Simulation summary

Q: What does SCC-DFTB (tight binding) give for the (001) surface of Ag (Fm-3m) (8.0 Å film)?
A: The DOS within ~0.2 eV of EF is 0.266 states/eV per atom.

Q: What does PET-MAD-S 1.6 (machine-learned potential) give for As7Ga2In6N (#6)?
A: The frequency of the highest optical mode at Γ in the computed cell is 530.0 cm-1.

Task: estimate the PBE result for a neutral Zn-on-Cd antisite defect (site 2 of 2) in CdMg2O4Zn (#156) (48 atoms per supercell).
Answer: mean outward displacement of first-shell atoms from the defect site -0.191 Å and max. displacement of host atoms 0.223 Å

Task: estimate the PBE result for the (10-10) surface of Al2Cu (P-3m1) (10.0 Å film).
Answer: surface energy σ 1.06 J/m^2